Simulation summary

OH-functionalized amorphous SiO₂ at 4.1 OH/nm², etch step (*O)3SiCl + Cl2(g) → (*O)2SiCl2 + *OCl (Cl2 breaking the Si-O back bond), reacting Si initially has nearest neighbors O at 1.61, 1.63 and 1.64 Å and Cl at 2.01 Å and loses its bond to the one at 1.64 Å, 1.45 nm² cell by transition-state theory on HSE06-D3(BJ)//r2SCAN+rVV10 with a ωB97M-V cluster correction (remark: r2SCAN+rVV10 missed its lab check on barriers; a lower path may exist; one patch of a glass that a learned potential made; one site of one small amorphous model; the surface is metastable, as it has a lower form) -> base-10 logarithm of the reaction rate in s⁻¹ per unoccupied site, starting from the gaseous reactant at 1 Torr and 25 °C -49.7, base-10 logarithm of the reaction rate in s⁻¹ per unoccupied site, starting from the gaseous reactant at 1 Torr and 250 °C -27.3, base-10 logarithm of the reaction rate in s⁻¹ per unoccupied site, starting from the gaseous reactant at 1 Torr and 600 °C -15.2, log10 of the forward rate constant (s⁻¹) at 25 °C, starting from the adsorbed reactant -47.6, log10 of the forward rate constant (s⁻¹) at 250 °C, starting from the adsorbed reactant -22.0, log10 of the forward rate constant (s⁻¹) at 600 °C, starting from the adsorbed reactant -8.4
otherwise H-passivated Si(110) surface, reaction SbH3(g) → SbH2* + H* (dissociative adsorption) at two bonded surface atoms (bare Si and bare Si), lateral cell area of 1.25 nm² by transition-state theory on r2SCAN+rVV10 (remark: this method missed its lab check on barriers) -> log₁₀ of the rate of crossing the barrier from the gas, per free site, in s⁻¹, at p = 1 Torr and T = 400 °C 4.4, log₁₀ of the rate of crossing the barrier from the gas, per free site, in s⁻¹, at p = 1 Torr and T = 600 °C 3.8, log₁₀ of the rate of crossing the barrier from the gas, per free site, in s⁻¹, at p = 1 Torr and T = 800 °C 3.5, log₁₀ of the rate of crossing the barrier from the gas, per free site, in s⁻¹, at p = 1 Torr and T = 1000 °C 3.4, base-10 logarithm of the rate constant (s⁻¹) at 400 °C, with the adsorbed state as the initial state 11.4, base-10 logarithm of the rate constant (s⁻¹) at 600 °C, with the adsorbed state as the initial state 11.6
Si0.5Ge0.5(100)-(2×1), with one F on each dimer atom, etch step (*Ge)(*GeF)(*Si)SiF + HF(g) → (*GeF)(*Si)SiF2 + *GeH (HF breaking the Si-Ge back bond), at the Si that starts bonded to F at 1.59, Si at 2.35, Ge at 2.39 and Ge at 2.47 Å, whose 2.39 Å bond breaks, 1.22 nm² cell by transition-state theory on HSE06-D3(BJ)//r2SCAN+rVV10 (remark: r2SCAN+rVV10 missed its lab check on barriers; one random arrangement of the alloy) -> base-10 logarithm of the reaction rate in s⁻¹ per unoccupied site, starting from the gaseous reactant at 1 Torr and 25 °C -16.6, base-10 logarithm of the reaction rate in s⁻¹ per unoccupied site, starting from the gaseous reactant at 1 Torr and 250 °C -8.2, base-10 logarithm of the reaction rate in s⁻¹ per unoccupied site, starting from the gaseous reactant at 1 Torr and 600 °C -3.6, log10 of the forward rate constant (s⁻¹) at 25 °C, starting from the adsorbed reactant -14.0, log10 of the forward rate constant (s⁻¹) at 250 °C, starting from the adsorbed reactant -2.6, log10 of the forward rate constant (s⁻¹) at 600 °C, starting from the adsorbed reactant 3.4